Calculated properties

α-Al₂O₃ in R-3c, interstitial Hf (Hfᵢ) diffusion, path: the lowest for long-range travel along one line, charge +2
functional: r2SCAN
remark: not checked against measurements
lowest principal value of the saddle's elastic dipole less the ground state's orientation average (positive if it expands the crystal): -11.4 eV
middle principal value of the saddle's elastic dipole less the ground state's orientation average (positive if it expands the crystal): 1.7 eV
highest principal value of the saddle's elastic dipole less the ground state's orientation average (positive if it expands the crystal): 12.1 eV